First-principles data

Crystal	Space group	System	Theory	Remark	Result
orthorhombic MnFeAl3Si	Amm2	(113)-oriented surface	r2SCAN	may be polar	surface energy per unit area 1.93 J/m^2
orthorhombic ordered Mg0.75Zn0.25O	Cmmm	-	HSE06	or more	minimum vertical separation between the two lowest conduction bands near the CBM (HSE06) 3 eV
orthorhombic CuBS2	Pna21	-	r2SCAN	-	enthalpy of formation -0.43 eV/atom
rhombohedral Y2WIr3	R-3m	-	r2SCAN	-	bulk elastic modulus 201 GPa
tetragonal ordered Ga0.5Al0.5Sb	P-4m2	-	HSE06 with spin-orbit coupling where it matters, at 300 K	-	hole density-of-states effective mass (HSE06) 0.47 mₑ
orthorhombic Cr2Zr2SiO12	Pbcn	-	BEEF-vdW	-	D_calc 2.91 g cm⁻³; ΔE vs. competing phases 11 meV per atom
orthorhombic Co4Ni4PtAl	Cmmm	(111)-oriented surface	r2SCAN	-	work function Φ 4.40 eV
trigonal RbCaAl3Si5O16	P3	-	r2SCAN+rVV10	-	V/N 13.8 Å^3/atom
Ga5AlSb5As	P3m1	-	HSE06	-	theoretical electronic band gap 0.54 eV
orthorhombic Lu3SiC	Cmcm	-	r2SCAN	-	V/N 19.9 Å^3/atom
tetragonal SrCu2Ga2	I4/mmm	-	r2SCAN	-	D_calc 6.20 g cm⁻³; cohesion energy 3.37 eV/atom; DOS at the Fermi level 0.504 per eV per atom
trigonal TaMo5HTe6I2	P31	-	r2SCAN	-	net magnetization 0.00 μ_B/atom